DFT results

1. hydroxylated α-cristobalite SiO2(101) with 4.9 single silanols per nm², reaction O-Cr(acac)2* + H2O → O-Cr(OH)(acac)* + Hacac (co-reactant's ligand exchange; following O-H* + Cr(acac)3 → O-Cr(acac)2* + Hacac; the grafted Cr is bonded to one O and one OH of the surface), surface cell area 1.63 nm²: transition-state theory on HSE06-D3(BJ)//r2SCAN+rVV10 (remark: r2SCAN+rVV10 missed its lab check on barriers; a lower path may exist; the products lie above the transition state; the saddle may be that of another motion) log10 of the rate of crossing the barrier in s⁻¹ (from the gas at 1 Torr, per free site, 100 °C) -3.9, log10 of the rate of crossing the barrier in s⁻¹ (from the gas at 1 Torr, per free site, 200 °C) -2.8, log10 of the rate of crossing the barrier in s⁻¹ (from the gas at 1 Torr, per free site, 300 °C) -2.0, log10 of the rate of crossing the barrier in s⁻¹ (from the gas at 1 Torr, per free site, 400 °C) -1.5, log10 of the rate constant of crossing the barrier in s⁻¹ (from the adsorbed state, 100 °C) -2.8, log10 of the rate constant of crossing the barrier in s⁻¹ (from the adsorbed state, 200 °C) 0.4